Within r²SCAN+rVV10, amorphous aluminum zirconium lanthanum oxide (Al0.6Zr0.29La0.11O1.645) (remark: a learned potential made the glass) is found to have a density of 4.383 g/cm³, a Young's modulus of 126 GPa, a mean coordination of the cations of 5.39, a mean bond length of 2.026 Å and a formation energy of -3.42 eV/atom.
a-Al-Si-O (cation ratio Al:Si = 87:13) was studied in r2SCAN (remark: a learned potential made the glass), where its static dielectric constant equals 7.79.